r2SCAN+rVV10 run on C2H6P2S6 in P21/c finished: hole mass parallel to the c-axis = 0.66 mₑ, m*_h,b = 4.2 mₑ, hole effective mass along a* = 44 mₑ
r2SCAN meta-GGA run on Gd3ONS2 in C2/m finished: hole effective mass at 7 degrees from the crystallographic a direction = 1.1 mₑ, m*_h,b = 1.6 mₑ, hole effective mass m_h* at 7° from the (001) normal = 8.6 mₑ